DFT results

We ran r2SCAN on hexagonal Mg4Pd2GaAl (space group P-62m, #189) and found that its D_calc is 4.721 g/cc, its average nearest-neighbor distance is 2.688 Å, its lattice parameter along the a axis is 7.592 Å and its lattice parameter c is 8.599 Å.

When rhombohedral SnPb4Se5 (space group R-3m, #166) (+2.4% uniaxial strain along [1-100]) is calculated with r2SCAN, the E(ε) − E(0) is 3.023 meV per atom and the applied uniaxial stress (σ > 0 for tension) is 1.430 GPa.

We ran r2SCAN on orthorhombic Mn2ZrCSi (space group Cmcm, #63) (spins ferromagnetic) (remark: doubtful) and found that its magnetization M is 0.69 μB per atom.

We ran HSE06 on orthorhombic Sr4SeTe3 (space group Cmmm, #65) (remark: doubtful) and found that its electron band mass is 0.35 m_e.

We ran PBEsol+D3(BJ) on monoclinic AuAg2Sn4 (space group C2/m, #12) and found that its density of states N(E) averaged over approximately EF ± 0.2 eV is 0.390 states/eV per atom.

When Cr8Co (space group I4/mmm) (+4.5% biaxial strain in the (001) plane) is calculated with r2SCAN (remark: doubtful), the density of states N(E) averaged over approximately EF ± 0.2 eV is 0.785 states/eV per atom, the spin polarization near EF is 12.16 %, the largest atomic spin magnetic moment is 1.649 μB, the E(ε) − E(0) is 55.00 meV per atom and the half-trace of the in-plane stress tensor (compression negative) is 14.89 GPa.

When tetragonal magnesium metagermanate (MgGeO3) (space group P4mm, #99) is calculated with r2SCAN+D3(BJ), the electron band mass is 0.27 m_e.

We ran PBEsol on orthorhombic Cu2Co2In3Sn (space group Pmm2, #25) and found that its density of states N(E) averaged over approximately EF ± 0.2 eV is 0.721 states/eV per atom, its spin polarization near EF is -36.55 % and its largest atomic spin magnetic moment is 1.032 μB.

When orthorhombic NiPt2AgAl4 (space group Pmmm, #47) is calculated with r2SCAN, the enthalpy of formation is -0.66 eV per atom.

We ran r2SCAN on tetragonal CdHg2ZnTe4 (space group I-4, #82) (+1.6% biaxial strain in the (001) plane) and found that its atomic volume is 33.9 Å³ per atom.

When cubic Ni3AgIn4 (space group Im-3m, #229) is calculated with PET-OMAD-S (machine-learned potential), the atomic volume is 16.0 Å³ per atom.

When rhombohedral SnGeIn4Se8 (space group R3m, #160) is calculated with PBEsol, the enthalpy of formation is -0.38 eV per atom.

We ran PET-MAD-S 1.6 (machine-learned potential) on Cu5Pb (space group C2/m) and found that its atomic volume is 14.2 Å³ per atom.

We ran HSE06 on monoclinic Cu2HgZrS2Te2 (space group C2, #5) (-0.75% uniaxial strain along [001]) and found that its calculated Eg^dir is 1.147 eV, its E(ε) − E(0) is 0.163 meV per atom and its applied uniaxial stress (σ > 0 for tension) is -0.213 GPa.

When LiAgHgSiS4 (space group Pc) is calculated with SevenNet-l3i5 (machine-learned potential), the incompressibility is 42 GPa.

When monoclinic H4CoO2F2 (space group C2/m, #12) is calculated with rev-vdW-DF2, the magnetization M is 0.33 μB per atom.

When orthorhombic Li4NiN2 (space group Immm, #71) is calculated with PET-OMat-S (machine-learned potential) (remark: not the ground state; without LO-TO splitting), the highest Γ-point phonon frequency is 739 cm-1.

When KNbO3 (space group Pm-3m) (+0.5% uniaxial strain along [001]) is calculated with PBEsol (remark: doubtful: two programs disagree under PBEsol), the imaginary part of the refractive index at 193 nm is 0.568.

We ran MACE-MPA-0 (machine-learned potential) on rhombohedral Al4NAs2Sb (space group R3m, #160) and found that its atomic volume is 21.3 Å³ per atom.

When monoclinic TlInSn2Bi2 (space group Cm, #8) is calculated with PET-OMAD-S (machine-learned potential), the atomic volume is 28.2 Å³ per atom.

When BeMg4S5 (space group R3m) is calculated with r2SCAN, the orientationally averaged effective hole mass (harmonic average) is 0.759 m_e.

When tetragonal CsKCu2C4 (space group P4/mmm, #123) (+1% biaxial strain in the (001) plane) is calculated with PBEsol, the atomic volume is 25.8 Å³ per atom.

We ran HSE06 on tetragonal CeRu2As2 (space group I4/mmm, #139) and found that its density of states N(E) averaged over approximately EF ± 0.2 eV is 0.292 states/eV per atom, its spin polarization near EF is 0.20 % and its largest atomic spin magnetic moment is 0.953 μB.

We ran PBEsol on SrLiSb (space group P63/mmc) and found that its D_calc is 4.403 g/cc, its average nearest-neighbor distance is 2.983 Å, its lattice parameter along the a axis is 4.767 Å, its lattice parameter c is 8.291 Å and its average Sb-site bond length (3 nearest neighbors) is 2.752 Å.